Simulation summary

crystal & case & functional & remark & result \\
\hline
oxygen vacancy in amorphous In–Ga–Zn–O (In:Ga:Zn = 1:4:1) & 174-atom model no. 6 & r²SCAN & a learned potential made the glass; not checked against measurements & long-range migration barrier from the deepest site (charge +2) 1.59 eV \\
H_i defect in amorphous In-Zn oxide, cation ratio In:Zn = 1:1 & 162-atom model no. 2 & HSE06 (relaxed in HSE06) & a learned potential made the glass; the activation energy is too high, to judge by measurements & long-range migration barrier from the deepest site (charge +1) 1.23 eV \\
H_i defect in amorphous Ga-Zn oxide, cation ratio Ga:Zn = 5:1 & 174-atom model no. 6 & HSE06 (relaxed in HSE06) & a learned potential made the glass; the activation energy is too high, to judge by measurements & long-range migration barrier from the deepest site (charge +1) 1.94 eV \\
O vacancy in amorphous In–Zn–O with a cation ratio In:Zn of 2:1 & 168-atom model no. 8 & r²SCAN & a learned potential made the glass; not checked against measurements; corrected for the glass's own relaxation & long-range migration barrier from the deepest site (charge +2) 1.66 eV \\
oxygen vacancy in amorphous In–Ga–Zn–O (In:Ga:Zn = 4:1:1) & 174-atom model no. 3 & r²SCAN & a learned potential made the glass; not checked against measurements & long-range migration barrier from the deepest site (charge +2) 1.17 eV \\
vacant O site in low-density amorphous InGaZnO$_{4}$ (mass density 4.75 g/cm³) & 168-atom model no. 1 & HISS & a learned potential made the glass; not checked against measurements & long-range migration barrier from the deepest site (charge +2) 1.67 eV \\
H_i defect in amorphous Ga-Zn oxide, cation ratio Ga:Zn = 2:1 & 168-atom model no. 8 & DD-PBE0 & a learned potential made the glass; the activation energy is too high, to judge by measurements & long-range migration barrier from the deepest site (charge +1) 1.45 eV \\
interstitial H in amorphous In-Ga-Zn oxide (In:Ga:Zn = 2:1:3) & mean over samples & r²SCAN & a learned potential made the glass; the activation energy is too high, to judge by measurements & long-range migration barrier from the deepest site (charge +1) 1.34 eV \\